Simulation summary

We ran PBE0-D3(BJ) on r2SCAN+rVV10 geometries on the reaction Si-CH3 + H2 → Si-H + CH4 of one molecule with one Si-CH3 bond in methyl-terminated OSG (SiCOH) with Me/Si = 1.0 (Si₂₂C₂₂O₃₃H₆₆ cell) (single site chosen for a low-energy transition state: bond length 1.85 Å, Si under attack with 2 O and 2 C neighbors, departing C with 3 H and 1 Si neighbors and angles to the bond of 111°, 111° and 113°) (remark: barely checked against measurements; the glass is a bond-switching model; other bonds change too; probably about 0.2 eV too low, to judge by coupled cluster on molecules) and found that its transition-state energy relative to the gas-phase molecule and pristine glass is 2.83 eV and its activation energy relative to the molecule's lowest-energy state next to the bond is 2.93 eV.

We ran r2SCAN+rVV10 on the reaction O-H* + Ru(EtCp)2 → O-Ru(EtCp)* + EtCpH (Ru(EtCp)2 = bis(ethylcyclopentadienyl)ruthenium) at a full inhibitor layer of octylphosphonic acid (bound by OctPO3H2 + OH* → PC8H18O3* + H2O; 0.7 per nm²) on methylated a-SiO₂ slab modeling SiOCH, bearing 2.8 Si-CH₃ groups and 1.4 OH groups per nm² (A = 1.45 nm² per cell) (remark: not checked against measurements; one patch of a glass that a learned potential made; the slab may have a lower form) and found that its apparent barrier (transition state vs. separated reactants) is 1.60 eV, its activation barrier relative to the adsorbed state is 2.50 eV, its E_TS(inhibited) − E_TS(uninhibited), each at its best site is 0.42 eV, its adsorbed-product state energy with respect to the isolated reactants is 0.89 eV and its net reaction energy with reactants and products at infinite separation is 2.33 eV.

We ran HSE06-D3(BJ)//r2SCAN+rVV10 on the reaction O-H* + MoCl5 → O-MoCl4* + HCl at a full inhibitor layer of butylphosphonic acid (bound by BuPO3H2 + OH* → PC4H10O3* + H2O; 4.7 per nm²), less one molecule per cell, on amorphous Ta2O5 with 4.7 OH per nm² (1.27 nm² cell) (remark: not checked against measurements; from a constrained structure, not a true saddle; one patch of a glass that a learned potential made; the reference layer relaxed to a lower form; the slab has a lower form) and found that its apparent barrier (transition state vs. separated reactants) is 1.18 eV, its activation barrier relative to the adsorbed state is 2.49 eV and its E_TS(inhibited) − E_TS(uninhibited), each at its best site is 3.63 eV.

We ran r2SCAN+rVV10 on the reaction [C2H3O2]* + Ru(tmm)(CO)3 → [C2H3O2]Ru(tmm)(CO)2* + CO (Ru(tmm)(CO)3 = tricarbonyl(trimethylenemethane)ruthenium) at a full inhibitor layer of acetic acid (bound by AcOH → C2H3O2* + ½ H2; 5.6 per nm²), less one molecule per cell, on bare TiN(100) (1.78 nm² cell) (remark: not checked against measurements; from a constrained structure, not a true saddle; other bonds change too; the true top may be higher) and found that its apparent barrier (transition state vs. separated reactants) is 0.84 eV and its activation barrier relative to the adsorbed state is 1.91 eV.

When the reaction O-[C6H11]* + Hf(NMe2)4 → O-Hf(NMe2)3* + [C6H11]NMe2 (Hf(NMe2)4 = tetrakis(dimethylamido)hafnium) at a full inhibitor layer of 3-hexyne (bound by hexyne + H* → C6H11*; 2.8 per nm²), less one molecule per cell, on model native oxide of Cu: Cu₂O(100), bridging OH coverage 5.6 per nm² (A = 1.43 nm² per cell) is calculated with HSE06-D3(BJ)//r2SCAN+rVV10 (remark: not checked against measurements; an unconfirmed saddle), the apparent barrier (transition state vs. separated reactants) is 1.10 eV and the activation barrier relative to the adsorbed state is 1.99 eV.

We ran optB88-vdW//r2SCAN+rVV10 on the reaction HfCp(OMe)3 → C8H13HfO3* + H* (by C-H scission; HfCp(OMe)3 = (cyclopentadienyl)trimethoxohafnium) at a full inhibitor layer of bis(dimethylamino)dimethylsilane (bound by SiMe2(NMe2)2 → SiC6H17N2* + ½ H2; 1.9 per nm²), less one molecule per cell, on bare (0001) face of ruthenium (A = 1.57 nm² per cell) (remark: not checked against measurements) and found that its apparent barrier (transition state vs. separated reactants) is -0.62 eV, its activation barrier relative to the adsorbed state is 0.71 eV, its E_TS(inhibited) − E_TS(uninhibited), each at its best site is 1.20 eV and its adsorbed-product state energy with respect to the isolated reactants is -1.22 eV.

We ran optB88-vdW//r2SCAN+rVV10 on the reaction SiMe3(NMe2) → SiMe3* + NMe2* (SiMe3(NMe2) = (dimethylamino)trimethylsilane) on bare WC(0001), ending in W (A = 0.88 nm² per cell) (remark: r2SCAN+rVV10 missed its lab check on barriers; a higher saddle may lie on the way; an unconfirmed saddle) and found that its apparent barrier (transition state vs. separated reactants) is -0.45 eV.

We ran ωB97M-V//r2SCAN+rVV10 on the reaction [C6H13S]* + Hf(NMe2)4 → NMe2* + [C6H13S]Hf(NMe2)3 (Hf(NMe2)4 = tetrakis(dimethylamido)hafnium) at a full inhibitor layer of hexanethiol (bound by HexSH + OH* → C6H13S* + H2O; 4.2 per nm²) on amorphous HfO2 with 6.7 OH per nm² (1.19 nm² cell) (remark: not checked against measurements; from a constrained structure, not a true saddle; one patch of a glass that a learned potential made; the constraint may raise the top; the products lie above the transition state) and found that its apparent barrier (transition state vs. separated reactants) is 0.95 eV.

We ran optB88-vdW//r2SCAN+rVV10 on the reaction HfCp(NMe2)3 → C11H22HfN3* + H* (by C-H scission; HfCp(NMe2)3 = (cyclopentadienyl)tris(dimethylamido)hafnium) at a full inhibitor layer of butylphosphonic acid (bound by BuPO3H2 → PC4H10O3* + ½ H2; 5.4 per nm²), less one molecule per cell, on bare Cu(111) (1.48 nm² cell) (remark: not checked against measurements; a surface atom is drawn up, over an unknown barrier; from a constrained structure, not a true saddle; the inhibitors move aside, over an unknown barrier; the reference layer relaxed to a lower form) and found that its apparent barrier (transition state vs. separated reactants) is 1.93 eV, its activation barrier relative to the adsorbed state is 2.69 eV and its E_TS(inhibited) − E_TS(uninhibited), each at its best site is 2.47 eV.

We ran rev-vdW-DF2//r2SCAN+rVV10 on the reaction MoCl5 → MoCl4* + Cl* at a full inhibitor layer of 3-hexyne (bound by hexyne → C6H9* + ½ H2; 3.4 per nm²) on bare (0001) face of cobalt (A = 1.47 nm² per cell) (remark: not checked against measurements; from a constrained structure, not a true saddle) and found that its apparent barrier (transition state vs. separated reactants) is -0.90 eV.

When the reaction B-N + HF → B-F + H-N of one molecule with one B-N bond in a-BN with sp² hybridization (minimum over the sampled bonds of this type) is calculated with r2SCAN on r2SCAN+rVV10 geometries (remark: barely checked against measurements; the glass is a bond-switching model; probably about 0.2 eV too low, to judge by coupled cluster on molecules; the molecule may have easier ways to react), the transition-state energy relative to the gas-phase molecule and pristine glass is -0.45 eV.

When the reaction Si-O + HCl → Si-Cl + H-O of one molecule with one Si-O bond in porous OSG (SiCOH) network of composition Si₂₇C₁₈O₄₅H₅₄ with three Si atoms for every two methyl groups (one typical bond, r = 1.62 Å, θ(Si–O–Si) = 150°, nearest neighbors of attacked Si: 3 O and 1 C, of leaving O: 2 Si) is calculated with PBE0-D3(BJ) on r2SCAN+rVV10 geometries (remark: barely checked against measurements; the glass is a bond-switching model; probably about 0.2 eV too low, to judge by coupled cluster on molecules), the transition-state energy relative to the gas-phase molecule and pristine glass is 1.17 eV and the activation energy relative to the molecule's lowest-energy state next to the bond is 1.59 eV.